Relaxed structures from a DFT study of the reaction O-WCl4* + BEt3 → O-WEtCl3* + BEt2Cl (ligand swap with a co-reactant; following O-H* + WCl5 → O-WCl4* + HCl; the grafted W is bonded to one O and one OH of the surface) on α-cristobalite SiO2(101) with 4.9 single silanols per nm²

They can include metastable forms and reference structures, such as a clean host or a free molecule. Learned potentials proposed many of the starting structures, and made any amorphous part.

A slab (BC6Cl4H30O64Si32W, net moment 1 μB), relaxed in r2SCAN+rVV10 with the first 40 atoms held:
138
Lattice="12.8567 0 0 -2.0524 12.6918 0 0 0 27.5" pbc="T T F"
H 7.08 2.814 6
H 3.353 5.987 6
H -0.375 9.16 6
H 8.755 12.333 6
H 1.73 0.184 6.474
H 10.859 3.357 6.474
H 7.132 6.53 6.474
H 3.405 9.703 6.474
O 5.86 1.102 7.332
O 2.133 4.275 7.332
O 11.262 7.448 7.332
O 7.535 10.621 7.332
Si 6.589 2.542 7.355
Si 2.862 5.715 7.355
Si -0.866 8.888 7.355
Si 8.264 12.061 7.355
Si 2.254 0.295 7.843
O 9.267 0.518 7.773
Si 11.383 3.467 7.843
O 5.539 3.691 7.773
Si 7.656 6.64 7.843
O 1.812 6.864 7.773
Si 3.929 9.813 7.843
O 10.941 10.037 7.773
O 0 2.816 7.898
O 9.129 5.989 7.898
O 5.402 9.162 7.898
O 1.675 12.335 7.898
Si 5.232 0.017 8.345
O 2.383 1.84 8.29
Si 1.505 3.19 8.345
O 11.512 5.013 8.29
Si 10.634 6.363 8.345
O 7.785 8.186 8.29
Si 6.907 9.536 8.345
O 4.058 11.358 8.29
O 7.806 2.577 8.414
O 4.078 5.75 8.414
O 0.351 8.923 8.414
O 9.481 12.096 8.414
Si 1.647 8.063 8.843
Si 9.104 1.716 8.862
O 10.406 2.672 8.865
Si 5.378 4.895 8.858
O 6.682 5.847 8.863
O 2.951 9.02 8.865
Si 10.786 11.237 8.853
O -0.776 12.201 8.86
O 5.221 0.681 9.818
O 1.493 3.843 9.816
O 10.62 7 9.827
O 6.99 10.178 9.817
O 1.427 7.461 10.322
O 10.67 10.634 10.348
O 8.904 1.142 10.365
O 5.179 4.362 10.372
O 5.526 8.493 11.191
Si 6.313 9.907 11.246
Si 4.558 0.478 11.269
O 0.011 2.246 11.284
Si 0.813 3.65 11.263
O 9.222 5.338 11.306
Si 9.972 6.777 11.287
O 1.681 11.772 11.26
O 5.258 11.108 11.515
O -0.174 4.882 11.59
O 8.949 7.982 11.629
O 3.579 1.691 11.656
Si 1.935 7.702 11.836
Si 9.372 1.327 11.912
Si 5.653 4.571 11.911
Si -1.764 10.913 11.89
O 3.405 7.078 12.038
O 10.85 0.739 12.15
O 7.115 3.945 12.138
O 2.078 9.291 12.113
O -1.652 12.493 12.17
O 9.446 2.886 12.31
O 5.772 6.132 12.325
Si 4.932 7.507 12.33
O -0.296 10.323 12.266
Si 1.27 10.654 12.346
O 5.755 0.407 12.357
Si 12.394 1.15 12.391
O 1.998 3.693 12.359
Si 8.663 4.294 12.423
O 11.152 6.844 12.387
O 7.42 9.935 12.416
Si 5 12.207 12.662
O 8.329 0.478 12.844
Si 3.3 2.84 12.778
Si -0.387 5.993 12.756
O 0.904 6.971 12.835
Si 8.781 9.116 12.789
O 10.01 10.165 12.813
O 4.598 3.797 12.86
O 5.102 8.353 13.718
O 1.777 11.264 13.807
O -0.244 1.734 13.882
O 8.828 4.953 13.897
H 4.982 10.366 13.971
O 4.589 11.264 13.996
H 0.667 1.8 14.199
O 2.854 2.2 14.197
O -0.739 5.314 14.183
H 9.721 5.011 14.26
O 8.695 8.469 14.261
H 8.249 7.626 14.374
H 4.462 8.166 14.426
H 3.515 1.736 14.736
H -0.052 4.899 14.712
H 3.701 5.936 14.753
H 5.271 5.288 15.237
Cl 2.491 8.85 15.285
W 2.76 11.216 15.378
Cl 5.263 0.813 15.53
C 4.242 5.444 15.57
H 3.785 4.458 15.682
H 1.554 6.069 15.688
H -0.75 6.129 16.73
C 1.44 6.021 16.781
H 4.737 7.18 16.781
Cl 1.041 11.36 16.825
C 4.164 6.245 16.866
H 0.052 7.678 16.946
Cl 4.416 10.803 16.898
H 1.466 4.94 17.005
C 0.1 6.618 17.208
B 2.746 6.606 17.446
H 4.703 5.71 17.663
H -0.042 6.544 18.287
H 2.05 8.385 18.441
C 2.631 7.497 18.734
H 4.577 8.474 18.776
H 1.959 6.991 19.442
C 3.915 7.921 19.444
H 4.473 7.055 19.807
H 3.712 8.562 20.305

A slab (BC6Cl4H30O64Si32W, net moment 1 μB), relaxed in r2SCAN+rVV10 with the first 40 atoms held:
138
Lattice="12.8567 0 0 -2.0524 12.6918 0 0 0 27.5" pbc="T T F"
H 7.08 2.814 6
H 3.353 5.987 6
H -0.375 9.16 6
H 8.755 12.333 6
H 1.73 0.184 6.474
H 10.859 3.357 6.474
H 7.132 6.53 6.474
H 3.405 9.703 6.474
O 5.86 1.102 7.332
O 2.133 4.275 7.332
O 11.262 7.448 7.332
O 7.535 10.621 7.332
Si 6.589 2.542 7.355
Si 2.862 5.715 7.355
Si -0.866 8.888 7.355
Si 8.264 12.061 7.355
Si 2.254 0.295 7.843
O 9.267 0.518 7.773
Si 11.383 3.467 7.843
O 5.539 3.691 7.773
Si 7.656 6.64 7.843
O 1.812 6.864 7.773
Si 3.929 9.813 7.843
O 10.941 10.037 7.773
O 0 2.816 7.898
O 9.129 5.989 7.898
O 5.402 9.162 7.898
O 1.675 12.335 7.898
Si 5.232 0.017 8.345
O 2.383 1.84 8.29
Si 1.505 3.19 8.345
O 11.512 5.013 8.29
Si 10.634 6.363 8.345
O 7.785 8.186 8.29
Si 6.907 9.536 8.345
O 4.058 11.358 8.29
O 7.806 2.577 8.414
O 4.078 5.75 8.414
O 0.351 8.923 8.414
O 9.481 12.096 8.414
Si 1.653 8.064 8.847
Si 9.102 1.716 8.862
O 10.406 2.671 8.866
Si 5.379 4.894 8.857
O 6.682 5.848 8.862
O 2.95 9.027 8.862
Si 10.783 11.236 8.855
O -0.777 12.198 8.861
O 5.214 0.686 9.816
O 1.472 3.836 9.82
O 10.633 6.997 9.828
O 6.976 10.21 9.8
O 1.491 7.462 10.335
O 8.892 1.142 10.363
O 5.19 4.357 10.369
O 10.646 10.636 10.352
O 5.477 8.537 11.147
Si 6.263 9.951 11.21
Si 4.525 0.52 11.262
O -0.007 2.267 11.331
Si 0.796 3.672 11.275
O 9.201 5.347 11.294
Si 9.965 6.777 11.277
O 1.602 11.843 11.257
O 5.214 11.148 11.485
O 3.581 1.766 11.628
O -0.187 4.917 11.588
O 8.943 7.993 11.59
Si 9.342 1.326 11.914
Si 5.652 4.597 11.908
Si 1.951 7.769 11.857
Si 11.056 10.91 11.899
O 2.053 9.369 12.07
O 10.818 0.739 12.161
O 7.108 3.97 12.172
O 3.423 7.197 12.172
O -1.703 12.489 12.183
O 9.428 2.888 12.306
O 5.79 6.168 12.266
Si 4.98 7.555 12.347
O -0.333 10.334 12.279
Si 1.226 10.712 12.343
O 5.712 0.428 12.361
Si 12.359 1.155 12.416
O 1.987 3.739 12.361
Si 8.662 4.303 12.423
O 11.122 6.847 12.403
O 7.391 9.99 12.365
Si 8.715 9.127 12.729
Si 4.951 12.221 12.66
O 8.289 0.487 12.843
Si 3.293 2.888 12.774
Si -0.381 6.032 12.755
O 0.884 7.039 12.822
O 9.981 10.128 12.822
O 4.582 3.858 12.864
O 5.282 8.357 13.744
O 1.722 11.32 13.8
O 12.555 1.71 13.92
O 8.899 4.968 13.889
H 4.908 10.35 13.96
O 4.534 11.257 13.973
H 6.173 8.245 14.114
O 8.334 8.426 14.148
H 0.602 1.854 14.229
O 2.855 2.228 14.183
O -0.669 5.342 14.191
H 9.774 4.851 14.28
H 8.787 7.615 14.399
H 3.516 1.759 14.719
H 3.868 5.913 14.714
H 0.04 5.249 14.835
Cl 2.439 8.878 15.207
H 5.46 5.385 15.259
W 2.703 11.201 15.377
Cl 5.215 0.811 15.55
C 4.422 5.525 15.574
H 1.699 5.972 15.666
H 4.015 4.533 15.788
H 4.775 7.424 16.555
H 0.074 7.598 16.728
H -0.613 5.976 16.816
C 1.587 6.042 16.759
C 4.297 6.459 16.772
Cl 0.994 11.338 16.838
Cl 4.38 10.79 16.875
H 1.687 4.998 17.103
C 0.219 6.601 17.151
B 2.862 6.783 17.329
H 4.883 6.071 17.619
H 0.129 6.693 18.234
C 2.745 7.704 18.598
H 1.86 8.347 18.558
H 3.614 8.36 18.708
H 1.786 6.128 19.79
C 2.648 6.797 19.843
H 3.537 6.172 19.947
H 2.55 7.383 20.758

A slab (BC6Cl4H30O64Si32W, net moment 1 μB), relaxed in r2SCAN+rVV10 with the first 40 atoms held:
138
Lattice="12.8567 0 0 -2.0524 12.6918 0 0 0 27.5" pbc="T T F"
H 7.08 2.814 6
H 3.353 5.987 6
H -0.375 9.16 6
H 8.755 12.333 6
H 1.73 0.184 6.474
H 10.859 3.357 6.474
H 7.132 6.53 6.474
H 3.405 9.703 6.474
O 5.86 1.102 7.332
O 2.133 4.275 7.332
O 11.262 7.448 7.332
O 7.535 10.621 7.332
Si 6.589 2.542 7.355
Si 2.862 5.715 7.355
Si -0.866 8.888 7.355
Si 8.264 12.061 7.355
Si 2.254 0.295 7.843
O 9.267 0.518 7.773
Si 11.383 3.467 7.843
O 5.539 3.691 7.773
Si 7.656 6.64 7.843
O 1.812 6.864 7.773
Si 3.929 9.813 7.843
O 10.941 10.037 7.773
O 0 2.816 7.898
O 9.129 5.989 7.898
O 5.402 9.162 7.898
O 1.675 12.335 7.898
Si 5.232 0.017 8.345
O 2.383 1.84 8.29
Si 1.505 3.19 8.345
O 11.512 5.013 8.29
Si 10.634 6.363 8.345
O 7.785 8.186 8.29
Si 6.907 9.536 8.345
O 4.058 11.358 8.29
O 7.806 2.577 8.414
O 4.078 5.75 8.414
O 0.351 8.923 8.414
O 9.481 12.096 8.414
Si 1.652 8.063 8.849
Si 9.103 1.717 8.863
O 10.407 2.672 8.865
Si 5.378 4.894 8.858
O 6.681 5.848 8.862
O 2.949 9.026 8.863
Si 10.783 11.237 8.857
O -0.776 12.198 8.861
O 5.2 0.681 9.819
O 1.486 3.848 9.811
O 10.637 7.004 9.824
O 6.969 10.201 9.805
O 1.478 7.461 10.337
O 8.902 1.155 10.372
O 5.191 4.356 10.373
O 10.642 10.655 10.362
Si 0.787 3.656 11.247
O 5.447 8.538 11.15
Si 6.248 9.944 11.212
Si 4.519 0.506 11.267
O -0.004 2.242 11.27
O 9.185 5.347 11.255
Si 9.951 6.778 11.263
O 1.61 11.819 11.275
O 5.209 11.151 11.485
O 3.566 1.746 11.638
O -0.216 4.884 11.557
O 8.927 7.992 11.573
Si 9.334 1.348 11.928
Si 5.634 4.6 11.917
Si 1.918 7.741 11.871
Si 11.039 10.914 11.915
O 2.015 9.336 12.115
O 10.816 0.781 12.198
O 7.094 3.988 12.201
O 3.396 7.18 12.181
O -1.725 12.491 12.229
O 9.408 2.91 12.322
O 5.765 6.171 12.277
O -0.349 10.344 12.296
O 5.714 0.431 12.356
Si 12.365 1.179 12.406
O 1.96 3.727 12.351
Si 8.651 4.333 12.417
O 11.104 6.846 12.396
Si 4.95 7.556 12.35
O 7.373 9.976 12.371
Si 1.215 10.7 12.369
Si -0.423 5.987 12.732
Si 8.699 9.112 12.727
Si 4.95 12.221 12.663
O 8.285 0.491 12.844
Si 3.269 2.881 12.771
O 0.85 6.984 12.816
O 9.959 10.121 12.822
O 4.556 3.855 12.863
O 5.254 8.356 13.745
O 8.926 5.058 13.848
O 1.717 11.303 13.822
O -0.229 1.828 13.87
H 4.9 10.349 13.961
O 4.534 11.259 13.975
O -0.77 5.264 14.145
H 6.14 8.239 14.121
O 8.331 8.387 14.136
H 0.69 1.829 14.18
O 2.805 2.233 14.179
H 9.829 4.984 14.19
H 8.724 7.526 14.323
H -0.276 4.48 14.407
H 3.462 1.76 14.721
H 6.411 3.722 15.085
H 8.207 1.966 15.188
H 4.934 5.762 15.193
Cl 2.512 8.911 15.326
Cl 5.186 0.861 15.447
W 2.71 11.225 15.398
H 4.059 4.365 15.803
H 9.008 3.351 15.912
C 4.92 5.012 15.989
C 8.677 2.329 16.107
C 6.216 4.208 16.052
H 7.078 4.886 16.152
H 9.566 1.719 16.281
H 4.728 5.539 16.927
Cl 4.404 10.971 16.913
Cl 1.009 11.424 16.858
B 6.37 3.116 17.179
C 7.698 2.276 17.277
H 7.449 1.234 17.516
H 4.265 2.978 17.781
H 8.197 2.629 18.195
C 5.249 2.941 18.266
H 5.272 0.803 18.644
H 5.268 3.876 18.852
C 5.332 1.74 19.204
H 6.275 1.724 19.755
H 4.523 1.734 19.937

A slab (BC6Cl4H30O64Si32W, net moment 1 μB), relaxed in r2SCAN+rVV10 with the first 40 atoms held:
138
Lattice="12.8567 0 0 -2.0524 12.6918 0 0 0 27.5" pbc="T T F"
H 7.08 2.814 6
H 3.353 5.987 6
H -0.375 9.16 6
H 8.755 12.333 6
H 1.73 0.184 6.474
H 10.859 3.357 6.474
H 7.132 6.53 6.474
H 3.405 9.703 6.474
O 5.86 1.102 7.332
O 2.133 4.275 7.332
O 11.262 7.448 7.332
O 7.535 10.621 7.332
Si 6.589 2.542 7.355
Si 2.862 5.715 7.355
Si -0.866 8.888 7.355
Si 8.264 12.061 7.355
Si 2.254 0.294 7.843
O 9.266 0.518 7.774
Si 11.383 3.467 7.843
O 5.539 3.691 7.774
Si 7.656 6.64 7.843
O 1.812 6.864 7.774
Si 3.929 9.813 7.843
O 10.942 10.037 7.774
O 0 2.816 7.898
O 9.129 5.989 7.898
O 5.402 9.162 7.898
O 1.675 12.335 7.898
Si 5.232 0.017 8.345
O 2.383 1.84 8.29
Si 1.505 3.19 8.345
O 11.512 5.013 8.29
Si 10.634 6.363 8.345
O 7.785 8.186 8.29
Si 6.907 9.536 8.345
O 4.058 11.358 8.29
O 7.806 2.577 8.414
O 4.078 5.75 8.414
O 0.351 8.923 8.414
O 9.48 12.096 8.414
Si 1.648 8.064 8.84
Si 9.104 1.715 8.862
O 10.406 2.671 8.866
Si 5.378 4.895 8.857
O 6.682 5.847 8.864
O 2.951 9.021 8.866
Si 10.785 11.237 8.854
O -0.776 12.201 8.86
O 5.227 0.674 9.822
O 1.487 3.84 9.819
O 10.612 6.996 9.83
O 6.999 10.195 9.808
O 1.431 7.453 10.316
O 10.672 10.634 10.35
O 8.902 1.133 10.361
O 5.179 4.365 10.372
O 5.537 8.496 11.149
Si 6.314 9.915 11.229
Si 4.565 0.485 11.275
O 0.022 2.244 11.305
Si 0.817 3.652 11.274
O 9.227 5.337 11.328
Si 9.974 6.777 11.297
O 1.673 11.789 11.282
O 5.251 11.107 11.504
O -0.171 4.882 11.609
O 8.952 7.983 11.644
O 3.604 1.714 11.651
Si 1.947 7.704 11.824
Si 9.375 1.316 11.906
Si 5.663 4.579 11.908
Si -1.76 10.907 11.892
O 3.42 7.081 12.025
O 10.854 0.725 12.138
O 7.118 3.938 12.132
O 2.093 9.296 12.085
O -1.647 12.486 12.177
O 9.448 2.874 12.301
O 5.792 6.144 12.31
Si 4.948 7.516 12.295
O -0.291 10.313 12.266
Si 1.274 10.647 12.345
O 5.758 0.405 12.368
Si 12.394 1.14 12.399
O 2.009 3.698 12.362
Si 8.665 4.281 12.431
O 11.16 6.844 12.39
O 7.415 9.941 12.404
Si 5.002 12.199 12.661
O 8.335 0.466 12.842
Si 3.316 2.853 12.778
Si -0.373 6.004 12.769
O 0.916 6.986 12.829
Si 8.774 9.125 12.793
O 10.018 10.155 12.817
O 4.603 3.825 12.869
O 5.125 8.383 13.674
O 1.787 11.215 13.822
O -0.273 1.708 13.9
O 8.808 4.906 13.918
H 4.993 10.345 13.939
O 4.599 11.244 13.987
H 0.63 1.832 14.221
O 2.889 2.206 14.198
O -0.683 5.343 14.211
H 9.693 5.025 14.283
O 8.671 8.509 14.277
H 4.477 8.202 14.378
H 7.982 7.867 14.472
H 3.545 1.717 14.718
H 4.39 5.894 14.731
H 0.05 5.162 14.81
H 2.033 5.146 15.044
Cl 2.534 8.763 15.254
W 2.781 11.143 15.381
H 6.76 5.999 15.528
Cl 5.252 0.742 15.571
H 4.705 4.592 15.785
C 4.615 5.691 15.788
C 1.966 5.369 16.118
C 5.949 6.314 16.192
H 5.903 7.407 16.181
H 1.14 6.074 16.277
H 0.758 3.581 16.56
B 3.323 5.999 16.629
H 2.489 3.343 16.749
Cl 1.075 11.24 16.845
C 1.682 4.064 16.891
Cl 4.455 10.713 16.879
H 6.231 6.023 17.206
H 4.132 7.574 17.917
H 1.587 4.251 17.962
C 3.407 6.754 18
H 1.626 7.992 18.001
C 2.114 7.254 18.64
H 3.913 6.045 18.679
H 1.401 6.443 18.801
H 2.294 7.726 19.608

A slab (Cl4H15O64Si32W, net moment 1 μB), relaxed in r2SCAN+rVV10 with the first 40 atoms held:
116
Lattice="12.8567 0 0 -2.0524 12.6918 0 0 0 27.5" pbc="T T F"
H 7.08 2.814 6
H 3.353 5.987 6
H -0.375 9.16 6
H 8.755 12.333 6
H 1.73 0.184 6.474
H 10.859 3.357 6.474
H 7.132 6.53 6.474
H 3.405 9.703 6.474
O 5.86 1.102 7.332
O 2.133 4.275 7.332
O 11.262 7.448 7.332
O 7.535 10.621 7.332
Si 6.589 2.542 7.355
Si 2.862 5.715 7.355
Si -0.866 8.888 7.355
Si 8.264 12.061 7.355
Si 2.254 0.294 7.843
O 9.266 0.518 7.774
Si 11.383 3.467 7.843
O 5.539 3.691 7.774
Si 7.656 6.64 7.843
O 1.812 6.864 7.774
Si 3.929 9.813 7.843
O 10.942 10.037 7.774
O 0 2.816 7.898
O 9.129 5.989 7.898
O 5.402 9.162 7.898
O 1.675 12.335 7.898
Si 5.232 0.017 8.345
O 2.383 1.84 8.29
Si 1.505 3.19 8.345
O 11.512 5.013 8.29
Si 10.634 6.363 8.345
O 7.785 8.186 8.29
Si 6.907 9.536 8.345
O 4.058 11.358 8.29
O 7.806 2.577 8.414
O 4.078 5.75 8.414
O 0.351 8.923 8.414
O 9.48 12.096 8.414
Si 1.648 8.063 8.848
Si 10.776 11.24 8.844
Si 9.108 1.718 8.855
O 10.408 2.675 8.863
Si 5.377 4.893 8.857
O 6.68 5.847 8.863
O 2.949 9.022 8.867
O -0.77 12.186 8.866
O 5.252 0.638 9.841
O 1.536 3.838 9.818
O 10.647 7.004 9.825
O 6.956 10.159 9.828
O 1.43 7.486 10.341
O 10.542 10.672 10.333
O 8.941 1.134 10.352
O 5.182 4.333 10.36
O 0.15 2.116 11.225
Si 4.649 0.399 11.314
Si 0.891 3.556 11.264
O 9.259 5.323 11.277
Si 10.02 6.751 11.291
O 5.497 8.501 11.259
Si 6.315 9.9 11.28
O 1.814 11.66 11.295
O -0.154 4.73 11.625
O 5.303 11.117 11.602
O 3.62 1.576 11.697
O 8.999 7.944 11.659
Si 11.07 10.847 11.847
Si 9.449 1.339 11.88
Si 5.699 4.52 11.887
Si 1.958 7.617 11.863
O 3.439 7.018 12.013
O -0.312 10.177 11.956
O 10.927 0.724 12.102
O 7.169 3.886 12.065
O 9.556 2.901 12.258
O 5.812 6.076 12.305
O 2.071 9.19 12.285
Si 1.211 10.537 12.261
O -1.597 12.397 12.263
O 5.819 0.38 12.426
Si 12.473 1.088 12.366
O 2.066 3.591 12.369
Si 8.704 4.269 12.383
O 11.216 6.774 12.378
Si 4.961 7.444 12.37
O 7.463 9.9 12.411
O 8.411 0.55 12.836
Si 3.381 2.755 12.794
Si -0.362 5.868 12.763
O 0.944 6.828 12.834
Si 8.802 9.075 12.811
O 10.064 10.087 12.837
Si 5.108 12.221 12.765
O 4.67 3.724 12.851
O -0.169 1.773 13.828
O 1.314 11.193 13.799
O 8.811 4.902 13.869
O 5.145 8.059 13.857
H 5.002 9 14.016
O 4.919 11.37 14.136
H 0.726 1.739 14.193
O 2.978 2.14 14.239
H 9.69 5.077 14.225
O -0.715 5.176 14.188
H -0.39 4.283 14.347
O 8.694 8.449 14.291
H 7.952 7.87 14.485
H 3.626 1.668 14.782
H 4.504 11.801 14.894
Cl -0.416 9.329 15.365
W 1.104 11.029 15.577
Cl 4.726 0.089 15.996
Cl -0.44 12.293 16.615
Cl 2.461 9.675 16.75

A slab (Cl4H15O64Si32W, net moment 1 μB), relaxed in r2SCAN+rVV10 with the first 40 atoms held:
116
Lattice="12.8567 0 0 -2.0524 12.6918 0 0 0 27.5" pbc="T T F"
H 7.08 2.814 6
H 3.353 5.987 6
H -0.375 9.16 6
H 8.755 12.333 6
H 1.73 0.184 6.474
H 10.859 3.357 6.474
H 7.132 6.53 6.474
H 3.405 9.703 6.474
O 5.86 1.102 7.332
O 2.133 4.275 7.332
O 11.262 7.448 7.332
O 7.535 10.621 7.332
Si 6.589 2.542 7.355
Si 2.862 5.715 7.355
Si -0.866 8.888 7.355
Si 8.264 12.061 7.355
Si 2.254 0.294 7.843
O 9.266 0.518 7.774
Si 11.383 3.467 7.843
O 5.539 3.691 7.774
Si 7.656 6.64 7.843
O 1.812 6.864 7.774
Si 3.929 9.813 7.843
O 10.942 10.037 7.774
O 0 2.816 7.898
O 9.129 5.989 7.898
O 5.402 9.162 7.898
O 1.675 12.335 7.898
Si 5.232 0.017 8.345
O 2.383 1.84 8.29
Si 1.505 3.19 8.345
O 11.512 5.013 8.29
Si 10.634 6.363 8.345
O 7.785 8.186 8.29
Si 6.907 9.536 8.345
O 4.058 11.358 8.29
O 7.806 2.577 8.414
O 4.078 5.75 8.414
O 0.351 8.923 8.414
O 9.48 12.096 8.414
Si 1.646 8.062 8.844
Si 9.104 1.716 8.862
O 10.407 2.671 8.865
Si 5.376 4.894 8.859
O 6.682 5.845 8.864
O 2.951 9.019 8.866
Si 10.786 11.239 8.855
O -0.775 12.201 8.86
O 5.218 0.672 9.822
O 1.511 3.854 9.808
O 10.62 6.995 9.83
O 6.987 10.175 9.819
O 1.413 7.459 10.32
O 8.906 1.143 10.366
O 5.172 4.365 10.375
O 10.671 10.659 10.36
O 0.019 2.222 11.224
Si 0.812 3.634 11.238
O 5.509 8.492 11.182
Si 6.302 9.902 11.243
Si 4.562 0.47 11.277
O 9.207 5.344 11.31
Si 9.97 6.777 11.291
O 1.69 11.761 11.283
O 5.254 11.108 11.514
O -0.197 4.848 11.562
O 8.956 7.99 11.629
O 3.587 1.688 11.66
Si 1.909 7.68 11.841
Si 9.366 1.335 11.914
Si 5.636 4.578 11.917
Si 11.087 10.926 11.907
O 3.387 7.065 12.032
O 7.097 3.948 12.146
O 2.05 9.266 12.138
O 10.851 0.765 12.16
O -1.66 12.503 12.22
O 9.43 2.894 12.312
O 5.758 6.139 12.329
Si 4.909 7.509 12.323
O -0.304 10.337 12.285
O 5.762 0.408 12.361
Si 12.397 1.174 12.373
O 1.979 3.671 12.351
Si 8.644 4.302 12.428
O 11.15 6.832 12.393
O 7.406 9.924 12.417
Si 1.268 10.644 12.368
Si -0.406 5.944 12.743
Si 5.003 12.204 12.667
O 8.335 0.475 12.845
Si 3.291 2.836 12.778
O 0.881 6.928 12.827
Si 8.775 9.12 12.79
O 9.998 10.174 12.818
O 4.573 3.815 12.869
O 5.066 8.354 13.713
O -0.214 1.854 13.829
O 1.785 11.237 13.829
O 8.807 4.957 13.901
H 4.996 10.366 13.975
O 4.599 11.262 14
O -0.745 5.207 14.148
H 0.694 1.823 14.167
O 2.84 2.196 14.195
H 9.703 5.067 14.244
H -0.366 4.338 14.318
O 8.698 8.475 14.264
H 8.174 7.681 14.4
H 4.371 8.231 14.386
H 3.498 1.738 14.742
Cl 2.531 8.835 15.356
W 2.771 11.208 15.401
Cl 5.253 0.813 15.513
Cl 1.052 11.366 16.84
Cl 4.442 10.851 16.915

A slab (C2Cl3H20O64Si32W, net moment 1 μB), relaxed in r2SCAN+rVV10 with the first 40 atoms held:
122
Lattice="12.8567 0 0 -2.0524 12.6918 0 0 0 27.5" pbc="T T F"
H 7.08 2.814 6
H 3.353 5.987 6
H -0.375 9.16 6
H 8.755 12.333 6
H 1.73 0.184 6.474
H 10.859 3.357 6.474
H 7.132 6.53 6.474
H 3.405 9.703 6.474
O 5.86 1.102 7.332
O 2.133 4.275 7.332
O 11.262 7.448 7.332
O 7.535 10.621 7.332
Si 6.589 2.542 7.355
Si 2.862 5.715 7.355
Si -0.866 8.888 7.355
Si 8.264 12.061 7.355
Si 2.254 0.295 7.843
O 9.267 0.518 7.773
Si 11.383 3.467 7.843
O 5.539 3.691 7.773
Si 7.656 6.64 7.843
O 1.812 6.864 7.773
Si 3.929 9.813 7.843
O 10.941 10.037 7.773
O 0 2.816 7.898
O 9.129 5.989 7.898
O 5.402 9.162 7.898
O 1.675 12.335 7.898
Si 5.232 0.017 8.345
O 2.383 1.84 8.29
Si 1.505 3.19 8.345
O 11.512 5.013 8.29
Si 10.634 6.363 8.345
O 7.785 8.186 8.29
Si 6.907 9.536 8.345
O 4.058 11.358 8.29
O 7.806 2.577 8.414
O 4.078 5.75 8.414
O 0.351 8.923 8.414
O 9.481 12.096 8.414
Si 1.652 8.062 8.848
Si 9.106 1.718 8.858
O 10.407 2.675 8.863
Si 5.378 4.893 8.857
O 6.68 5.848 8.862
O 2.948 9.026 8.862
Si 10.782 11.238 8.854
O -0.775 12.195 8.862
O 5.214 0.659 9.83
O 1.493 3.856 9.808
O 10.639 7.009 9.822
O 6.952 10.186 9.814
O 1.477 7.452 10.331
O 8.923 1.151 10.363
O 5.19 4.342 10.365
O 10.618 10.659 10.356
Si 0.8 3.652 11.244
O 5.413 8.576 11.207
Si 6.232 9.973 11.232
Si 4.546 0.502 11.289
O 0.027 2.228 11.257
O 9.158 5.381 11.257
Si 9.946 6.797 11.259
O 1.629 11.819 11.311
O 5.23 11.209 11.5
O 3.587 1.753 11.623
O -0.222 4.863 11.559
O 8.936 8.022 11.567
Si 9.362 1.375 11.91
Si 5.64 4.598 11.904
Si 1.918 7.724 11.866
Si 11.035 10.909 11.903
O 2.021 9.32 12.108
O 10.839 0.797 12.197
O 7.098 3.977 12.189
O 5.774 6.172 12.239
O 3.389 7.151 12.182
O -0.357 10.308 12.242
O -1.704 12.482 12.232
O 9.451 2.945 12.269
O 1.972 3.724 12.349
O 5.719 0.451 12.401
Si 12.392 1.176 12.398
Si 8.652 4.339 12.402
O 11.097 6.839 12.396
Si 4.938 7.544 12.373
O 7.366 9.987 12.388
Si 1.203 10.672 12.359
Si -0.431 5.975 12.725
Si 8.696 9.127 12.73
Si 4.984 12.264 12.706
O 8.305 0.568 12.842
Si 3.287 2.879 12.76
O 0.841 6.969 12.802
O 9.957 10.137 12.831
O 4.564 3.867 12.865
O 5.216 8.263 13.811
O -0.186 1.83 13.861
O 8.911 5.022 13.858
O 1.608 11.233 13.858
H 0.744 1.865 14.136
O -0.773 5.254 14.142
O 8.352 8.39 14.14
H 5.082 10.524 14.127
O 4.655 11.39 14.056
O 2.827 2.216 14.162
H 9.818 4.971 14.189
H 6.11 8.163 14.167
H 8.752 7.531 14.313
H -0.298 4.451 14.376
H 3.455 1.701 14.702
Cl 2.058 8.712 15.321
H -0.776 10.478 15.334
H -0.554 12.23 15.431
W 2.373 11.004 15.525
Cl 4.809 0.626 15.824
C -0.582 11.308 16.015
H -1.423 11.379 16.708
C 0.719 11.094 16.801
Cl 4.058 10.599 16.993
H 0.668 10.16 17.367
H 0.883 11.923 17.495
